monoclinic ordered Sr<sub>0.5</sub>Ca<sub>1.5</sub>Pd [C2/m, no. 12] by r2SCAN+rVV10 => unscreened Drude plasma frequency ħω_p 2.87 eV, minimum principal-axis bare plasma energy ħω_p,min 2.72 eV, energy of the lowest-lying plasmon 8.52 eV, localised surface plasmon Q factor (−ε<sub>1</sub>/ε<sub>2</sub>) for 633 nm light 0.93, solar-weighted absorptance of an optically thick sample 37 %, T<sub>vis</sub> of a 10 nm film 55 %
tetragonal Cu<sub>3</sub>HfPt<sub>4</sub> [I4/mmm, no. 139] by r²SCAN => ρ × λ (worst axis) 22.3 ×10⁻¹⁶ Ω m²
monoclinic F<sub>4</sub>O<sub>2</sub>Zn<sub>2</sub> [C2/m, no. 12] by r2SCAN+rVV10 => in-plane effective electron mass m*<sub>e</sub>,∥ 3.9 m0, conduction-band density-of-states effective mass 6.7 m0, effective DOS N<sub>c</sub> (T = 300 K) 4.3e+20 per cm³, gap to the next-higher conduction band in the same spin channel 0.33 eV, hole effective mass 9.3 m0, hole effective mass parallel to the layers 6.2 m0
rhombohedral BaCu<sub>4</sub>Sb<sub>2</sub> [R-3m, no. 166] by r²SCAN => N(E<sub>F</sub>) with SOC 0.34 per eV per atom
TlSiF5 [Imm2] by r²SCAN => conduction-band density-of-states effective mass 1.2 m0, effective DOS N<sub>c</sub> (T = 300 K) 3.3e+19 per cm³, energy offset of the second conduction band from the first 1.44 eV, hole effective mass 2.4 m0, density of states effective mass of holes 5.3 m0, N<sub>v</sub> at 300 K 3e+20 per cm³
CsCl-type PdSc by r²SCAN => reflectance trough wavelength 440 nm, reflectance at the dip 19 %
Gd4GeO8 [Pnma] by HSE06 => calculated minimum direct band gap 4.94 eV
rhombohedral Co<sub>2</sub>Ga<sub>4</sub>MnNi [R-3m, no. 166] by r²SCAN => average Mn Bader charge 0.40 e, average Co Bader charge -0.35 e, average Ni Bader charge -0.36 e, average Ga Bader charge 0.17 e
BaNiCr2O8 [R-3] by r2SCAN+U => ΔE<sub>f</sub> -2.01 eV/atom
monoclinic Ca<sub>2</sub>F<sub>7</sub>Sr [C2/m, no. 12] by r²SCAN => band gap pressure coefficient 37.0 meV/GPa, calculated V(dE_g/dV) -2.64 eV, calculated direct-gap volume deformation potential a<sub>V</sub> -2.64 eV, d ln μ/d ln V of the magnetic moment μ 0.01, bulk modulus under hydrostatic loading 71.2 GPa
triclinic F<sub>8</sub>Hg<sub>2</sub>Rb [P-1, no. 2] by r²SCAN => maximum sphere-projected spin moment 0.16 μ_B
tetragonal Au<sub>2</sub>BaIn<sub>2</sub> [I4/mmm, no. 139] by r²SCAN => g(E<sub>F</sub>) 0.60 per eV per atom